DFT results

Calculations on Hf5ZrSi3 (#38) with PET-MAD-S 1.6 (machine-learned potential) yield a cell volume per atom of 19 Å³ per atom.
Calculations on GdLuO3 (Pnma) with PBEsol yield an a-axis lattice constant of 5.870 Å, a b-axis length of 8.227 Å, a c-axis length of 5.600 Å, a crystal density of 9.339 g/cc, an average distance from each atom to its closest neighbor of 2.198 Å and a closest atom–atom distance of 2.168 Å.